Formula, Space group, Theory, Volume [Å³ per atom]
L12 Pd3Au, -, DFT (PBEsol), 15.1
CsK2OI, P4/mmm, r2SCAN+rVV10, 32.8
Li3Ni4BeAl6, R-3m, r2SCAN meta-GGA, 11.9
Zr2Se3S, Pm, HSE06+D3, 23.3